HfZrAu10Ag4 (Cmmm) by SevenNet-l3i5 (machine-learned potential) -> volume 18.4 Å³ per atom
Sc₄Pt₃Ag (R3̄m), W-for-Sc substitution (8-fold site), substituted fraction x = 1/16 by r2SCAN -> density of states within about 0.4 eV of the Fermi level 0.655 states/eV per atom
TaCrAlC(112̄0) surface (P6̄m2), 6.0 Å thick layer by r2SCAN -> density of states within about 0.2 eV of the Fermi level 0.495 states/eV per atom, spin polarisation near the Fermi level 28.72 %
K₂HgSnSe₄ (I4̄2m), Bi-for-Hg substitution, substituted fraction x = 1/4 by PBEsol -> substitution energy 0.73 eV
6H-BaFeO₃, neutral vacancy on the O sublattice (site 2 of 2), 30-site supercell by PBEsol -> density of states within about 0.4 eV of the Fermi level 0.323 states/eV per atom, spin polarisation near the Fermi level -67.98 %, net spin moment of the cell 19.8 μB, largest spin moment on one atom 3.343 μB
La₂PbO₅ (Pbam) by MACE-MPA-0 (machine-learned potential) -> volume 14.4 Å³ per atom
Co₄PdSe₈ (I4̄m2), neutral vacancy on the Se sublattice (4-fold site), 26-site supercell by PBEsol -> density of states within about 0.4 eV of the Fermi level 0.676 states/eV per atom
LaCu₂GaGe(100) surface (P4/nmm), 8.4 Å thick layer by r²SCAN+SOC -> work function 3.99 eV